{"compound": "CaBi3O4Br3", "space_group": "I4mm, No. 107", "method": "r²SCAN+rVV10", "ΔHf [eV/atom]": -1.66}